Simulation summary

| Compound | System | Functional | Remark | Result |
|---|---|---|---|---|
| low-cristobalite SiO2(101) with 4.9 single silanol groups per square nanometre | reaction O-SbBr2* + H2O → O-SbBr(OH)* + HBr (co-reactant's ligand exchange; following O-H* + SbBr3 → O-SbBr2* + HBr; the grafted Sb is bonded to one O of the surface), 1.63 nm² surface cell | rev-vdW-DF2//r²SCAN+rVV10 | r2SCAN+rVV10 missed its lab check on barriers; a barrierless path may exist; a lower path may exist | activation energy from the adsorbed state 0.86 eV; saddle-point energy relative to the separated reactants 0.20 eV; reverse reaction barrier relative to the adsorbed product state 0.00 eV; ΔE‡_overall, largest rise from any state to a subsequent one, desorption step included 1.20 eV |
| hydroxylated monoclinic HfO2(-111), with 2.3 terminal OH and 2.3 bridging OH per nm² | band of the O-H stretch of OH bonded to Hf (one mode per cell) at the reacting site before the step O-H* + AlEt3 → O-AlEt2* + C2H6, 1.3 nm² cell | r²SCAN+rVV10 | such values missed their lab check in r2SCAN+rVV10 | harmonic vibrational frequency 3811 cm^-1; 0→1 transition wavenumber (Morse oscillator estimate) 3625 cm^-1; harmonic frequency ω of the deuterated analog (D for H) 2774 cm^-1 |